{"compound": "Cd4 Lu3 Ni16 Y1", "space_group": "P-43m, cubic", "method": "BEEF-vdW", "formation enthalpy [eV atom⁻¹]": -0.4}
{"compound": "Bi2 Pd1 Sn3 Sr3", "space_group": "P-62m, hexagonal", "method": "BEEF-vdW", "remark": "doubtful: it includes the strain energy of another functional's geometry", "formation enthalpy [eV atom⁻¹]": -0.6}
{"compound": "Hf6Ga2N", "space_group": "Fm-3m", "method": "PET-OMat-S (machine-learned potential)", "formation enthalpy [eV atom⁻¹]": -0.6}
{"compound": "Ti6WCo5", "space_group": "Immm", "method": "PBEsol", "formation enthalpy [eV atom⁻¹]": -0.3}
{"compound": "As1 Ba4 Mg4 O2 P3", "space_group": "Amm2, orthorhombic", "method": "PBEsol", "formation enthalpy [eV atom⁻¹]": -1.5}
{"compound": "Ta7Mo", "space_group": "I4/mmm", "method": "HSE06", "remark": "doubtful: it includes the strain energy of another functional's geometry", "formation enthalpy [eV atom⁻¹]": 0.0}
{"compound": "Co7 Fe2 Hf1 Zr2", "space_group": "C2, monoclinic", "method": "PET-OMat-S (machine-learned potential)", "formation enthalpy [eV atom⁻¹]": -0.3}
{"compound": "As3 B8 P5", "space_group": "Cm, monoclinic", "method": "r2SCAN+D4", "remark": "doubtful: it includes the strain energy of another functional's geometry", "formation enthalpy [eV atom⁻¹]": -0.3}
{"compound": "Se1 Sn1 Te1", "space_group": "C2/m, monoclinic", "method": "r2SCAN", "remark": "doubtful: it includes the strain energy of another functional's geometry", "formation enthalpy [eV atom⁻¹]": -0.2}
{"compound": "Bi4 Se1 Te5", "space_group": "P2/m, monoclinic", "method": "rev-vdW-DF2", "formation enthalpy [eV atom⁻¹]": -0.3}
{"compound": "La1 Si1 Zr1", "space_group": "P4/nmm, tetragonal", "method": "HSE06", "remark": "doubtful: it includes the strain energy of another functional's geometry", "formation enthalpy [eV atom⁻¹]": -0.7}
{"compound": "MnRuNiAl", "space_group": "F-43m", "method": "MACE-MPA-0 (machine-learned potential)", "formation enthalpy [eV atom⁻¹]": -0.4}
{"compound": "Ca1 N3 Ti2", "space_group": "Immm, orthorhombic", "method": "LDA", "remark": "doubtful: it includes the strain energy of another functional's geometry", "formation enthalpy [eV atom⁻¹]": -2.1}
{"compound": "InGa3Al4As8", "space_group": "C2", "method": "r2SCAN", "formation enthalpy [eV atom⁻¹]": -0.5}
{"compound": "S1 Ta2", "space_group": "P4/nmm, tetragonal", "method": "HSE06+D3(BJ)", "remark": "doubtful: it includes the strain energy of another functional's geometry", "formation enthalpy [eV atom⁻¹]": -0.8}
{"compound": "B2 Hf2 In1", "space_group": "Cmmm, orthorhombic", "method": "LDA", "remark": "doubtful: it includes the strain energy of another functional's geometry", "formation enthalpy [eV atom⁻¹]": -0.7}